Simulation summary

Ti₅IrGa₂ (space group I4/mmm, No. 139), Ga_Ti (q = 0) (next to 2 Ga, 4 Ir and 8 Ti), 32-atom cell | HISS | average DOS within approximately ±0.4 eV of the Fermi level 0.482 states/eV per atom
diindium trisulfide (space group Cm, No. 8) | mTASK (remark: doubtful) | directional harmonic mean hole mass ⟨1/mh*⟩⁻¹ 1.060 m_0
kyanite (Al2SiO5) (space group P-1), Li substituting for Si (site 2 of 2), 1 in 8 | r2SCAN meta-GGA (remark: doubtful: the cell isn't fully relaxed) | substitution energy 10.03 eV
Sc₅As₃ (space group P6₃/mcm, No. 193), Asᵢ (q = 0), 32-atom cell, As-rich | MS1 (remark: doubtful: it includes the strain energy of another functional's geometry) | energy of formation -1.14 eV
ordered In₀.₆₂₅Ga₀.₃₇₅N (space group Pm, No. 6), V_In (q = 0) (site 2 of 5), 32-atom cell | GGA-PBEsol (remark: doubtful: the moment doesn't fit the electron count, so bands are partly filled on this k-mesh) | total spin moment ms of the cell 2.895 Bohr magnetons | highest spin moment of any atom 0.579 Bohr magnetons
ordered YIn₀.₅Al₀.₅N₂ (space group Pm, No. 6), V_Y (q = 0) (site 1 of 2), 32-atom cell, from the pure elements | HSE06 hybrid DFT (remark: doubtful: it includes the strain energy of another functional's geometry) | energy of formation 10.08 eV
Cu₅Sb, (010)-oriented slab, about 8 Å thick, with Pb for the outermost Sb | GGA-PBEsol | workfunction 4.36 eV
La₃Pd₄Ge₄ (space group C2/m, No. 12), Si_Ge (5-fold site), 1 in 12 | GGA-PBEsol | a 5.990 Å | cell length b 25.12 Å | c-axis length 4.148 Å | ⟨d⟩ from the doped site to its 5 NNs 2.443 Å | change in average atomic volume -0.317 %